1. GdBiSe3 (gadolinium bismuth selenide) (space group R3c, #161): r2SCAN+rVV10 share of Bi s in the valence edge 5 %